When the aqueous cleavage of the Ge-H bond of Ge(GeH3)(OH)2-H (a cluster model of germanium) by HF2⁻ (3 further explicit waters, etchant at 1 mol/L, associative path) is calculated with PBE0-D3(BJ)/SMD//B3LYP-D4 (remark: this method missed its lab check; the change with temperature is unreliable; ωB97M-V's barriers for Ge and SiGe are far above those from measured etch rates), the log10(k_Eyring/s⁻¹) per bond at 80 °C with 1 mol/L etchant is -4.9.
When the aqueous cleavage of the Si-C bond of Si(OH)3-CH2SiH3 (a cluster model of SiC or SiCO) by acid hydrolysis with H3O⁺ (6 further explicit waters, etchant at 1 mol/L, direct path with no adduct) is calculated with ωB97M-V/C-PCM//B3LYP-D4 (remark: this method missed its lab check; the change with temperature is unreliable; probably too high, as the hydronium must stay beside the bond), the log10(k_Eyring/s⁻¹) per bond at 80 °C with 1 mol/L etchant is -11.7 and the log10(k_Eyring/s⁻¹) per bond at 160 °C with 1 mol/L etchant is -8.9.